Computed values

At the r2SCAN+rVV10 level, FeAlSb₆ (C2/m) shows a n(Fe 3d) per atom summed over filled states of 7.0, an occupied Fe 3d band center relative to the Fermi level of -1.82 eV, a n(Al 3p) per atom summed over filled states of 2.2, a n(Sb 5s) per atom summed over filled states of 1.7, an occupied Sb 5s band center relative to the Fermi level of -9.30 eV and a n(Sb 5p) per atom summed over filled states of 3.3.
At the DFT-r2SCAN level, Y₅Pt₄ (Pnma) shows a n(Y 4d) per atom summed over filled states of 2.0, an occupied Y 4d band center relative to the Fermi level of -2.70 eV, a n(Pt 5d) per atom summed over filled states of 9.0 and an occupied Pt 5d band center relative to the Fermi level of -3.63 eV.
According to DFT-r2SCAN, VNi2Ru (I-4m2) has a n(V 3d) per atom summed over filled states of 3.9, an occupied V 3d band center relative to the Fermi level of -2.24 eV, a n(Ni 3d) per atom summed over filled states of 8.8, an occupied Ni 3d band center relative to the Fermi level of -2.25 eV, a n(Ru 4d) per atom summed over filled states of 7.4 and an occupied Ru 4d band center relative to the Fermi level of -2.92 eV.
At the r2SCAN+rVV10 level, YTe₂S (Cmcm) shows a n(Y 4d) per atom summed over filled states of 1.8, a n(Te 5s) per atom summed over filled states of 1.9, an occupied Te 5s band center relative to the Fermi level of -11.62 eV, a n(Te 5p) per atom summed over filled states of 4.1, an occupied Te 5p band center relative to the Fermi level of -3.50 eV and a n(S 3p) per atom summed over filled states of 4.8.